DFT results

| Formula | Case | Method | Remark | Lower bound on log10 of the ratio of uptake rates, Mo(110) to SiO2, at 550 °C | Upper limit of log10 of the uptake rate on Mo(110) over that on SiO2 at 550 °C |
|---|---|---|---|---|---|
| bare Mo(110) versus amorphous SiO2 with 4.1 OH per nm² | initial uptake of MoCl5 after the inhibitor pyridine (100 Pa; a layer with a one-molecule gap in each cell wherever it stays), precursor at 10 Pa | transition-state theory on rev-vdW-DF2//r2SCAN+rVV10 (no better than guessing on published processes) | this method missed its lab check on sticking probabilities; first steps on ideal surfaces, not a film's selectivity; one patch of a glass that a learned potential made; the limits are for a further step that takes 1 s or no time; the slab has a lower form; this approach missed its lab check on selectivity; uptake on Mo(110) may be too high; uptake on SiO2 may be too low | -0.1 | 2.8 |